First-principles data

Task: estimate the r2SCAN result for a free-standing 2.33 nm thick (110) film of IrAl (space group Pm-3m) (11 atomic layers, 300 K, current along [001]) (remark: not checked against measurements).
Answer: Sharvin conductance per unit width with E$_{F}$ shifted by -0.2 eV 14.5 G₀/nm, Sharvin conductance per unit width with E$_{F}$ shifted by -0.1 eV 13.5 G₀/nm, Sharvin conductance per unit width with E$_{F}$ shifted by +0.1 eV 13.1 G₀/nm and Sharvin conductance per unit width with E$_{F}$ shifted by +0.2 eV 12.8 G₀/nm

Task: estimate the r2SCAN result for a free-standing 0.64 nm thick (0001) film of Ru (space group P63/mmc) (3 atomic layers, 300 K, current along [11-20]) (remark: not checked against measurements).
Answer: width-normalised Sharvin conductance G$_{Sh}$/W 13.5 G₀/nm, G$_{ballistic}$/A 1.63 ×10¹⁵ S/m², ballistic conductance per unit area relative to bulk 1.12 and conductivity ratio σ/σ$_{bulk}$ assuming equal, constant relaxation times 0.967

Q: What does PBEsol on rescaled r²SCAN geometries give for a free-standing 0.77 nm thick (100) film of Ir (space group Fm-3m) (4 atomic layers, with 6.7 N atoms/nm² adsorbed in an ordered layer on the top face, 300 K, current along [001]) (remark: not checked against measurements)?
A: The width-normalised Sharvin conductance G$_{Sh}$/W is 12.7 G₀/nm, the G$_{ballistic}$/A is 1.29 ×10¹⁵ S/m², the ballistic conductance per unit area relative to bulk is 0.625, the conductivity ratio σ/σ$_{bulk}$ assuming equal, constant relaxation times is 0.392 and the fraction of the adsorbate-free film's ballistic conductance along the same lattice direction is 0.574.

Q: What does RPBE on rescaled r²SCAN geometries give for an unsupported (110) film with a thickness of 1.21 nm, made of Rh (space group Fm-3m, #225) (slab of 9 atomic layers, ordered O adlayer (9.8 atoms/nm²) on the top surface, 300 K, transport along [1-10]) (remark: not checked against measurements; functionals differ widely on its moments)?
A: The Sharvin conductance per unit width with E$_{F}$ shifted by -0.2 eV is 21.6 G₀/nm, the Sharvin conductance per unit width with E$_{F}$ shifted by -0.1 eV is 23.3 G₀/nm, the Sharvin conductance per unit width with E$_{F}$ shifted by +0.1 eV is 24.1 G₀/nm and the Sharvin conductance per unit width with E$_{F}$ shifted by +0.2 eV is 25.3 G₀/nm.

Task: estimate the r2SCAN result for an unsupported (100) film with a thickness of 0.75 nm, made of AlRu (space group Pm-3m, #221) (conduction along [010] at 300 K, ordered array of 5.6 fluorine adatoms per nm² on the upper face of 5 atomic layers ending in aluminum on both sides) (remark: not checked against measurements).
Answer: width-normalised Sharvin conductance G$_{Sh}$/W 5.91 G₀/nm, G$_{ballistic}$/A 0.614 ×10¹⁵ S/m², ballistic conductance per unit area relative to bulk 0.485, conductivity ratio σ/σ$_{bulk}$ assuming equal, constant relaxation times 0.443 and fraction of the adsorbate-free film's ballistic conductance along the same lattice direction 1.23

Q: What does RPBE on rescaled r²SCAN geometries give for an unsupported (0001) film with a thickness of 1.75 nm, made of MoP (space group P-6m2, #187) (11-atomic-layer slab, Mo termination on both surfaces, 300 K, current ∥ [1-100]) (remark: not checked against measurements)?
A: The width-normalised Sharvin conductance G$_{Sh}$/W is 13.8 G₀/nm, the G$_{ballistic}$/A is 0.605 ×10¹⁵ S/m², the ballistic conductance per unit area relative to bulk is 1.01 and the conductivity ratio σ/σ$_{bulk}$ assuming equal, constant relaxation times is 0.638.

Q: What does RPBE on rescaled r²SCAN geometries give for a free-standing 0.67 nm thick (110) film of Mo (space group Im-3m) (3 atomic layers, 300 K, current along [1-1-1]) (remark: not checked against measurements)?
A: The Sharvin conductance per unit width with E$_{F}$ shifted by -0.2 eV is 14.9 G₀/nm, the Sharvin conductance per unit width with E$_{F}$ shifted by -0.1 eV is 14.0 G₀/nm, the Sharvin conductance per unit width with E$_{F}$ shifted by +0.1 eV is 14.2 G₀/nm and the Sharvin conductance per unit width with E$_{F}$ shifted by +0.2 eV is 14.3 G₀/nm.

Q: What does PBEsol on rescaled r²SCAN geometries give for an unsupported (100) film with a thickness of 1.82 nm, made of Ta (space group Im-3m, #229) (11-layer slab at 300 K, current in the [001] direction) (remark: not checked against measurements)?
A: The Sharvin conductance per unit width with E$_{F}$ shifted by -0.2 eV is 34.6 G₀/nm, the Sharvin conductance per unit width with E$_{F}$ shifted by -0.1 eV is 34.0 G₀/nm, the Sharvin conductance per unit width with E$_{F}$ shifted by +0.1 eV is 24.8 G₀/nm and the Sharvin conductance per unit width with E$_{F}$ shifted by +0.2 eV is 23.0 G₀/nm.